compound, space group, method, heat of formation [eV atom⁻¹]
ErPtP, P-6m2, r2SCAN meta-GGA, -1.51